Calculations on LaCdPO [R-3m] with SevenNet-0 (machine-learned potential) yield a bulk elastic modulus of 74 GPa.

Calculations on Nb2Ti3C4 [C2/m] with GGA-PBEsol yield a volume of 11.4 A^3/atom.

Calculations on Ni3PdZr2HfAs4 [Pm] with SevenNet-l3i5 (machine-learned potential) yield a lowest zone-center optical phonon frequency (negative if imaginary) of 71.66 cm⁻¹.

With GGA-PBEsol, we obtain for ordered Zr0.5Ti1.5B [P-1] a volume of 13.6 A^3/atom.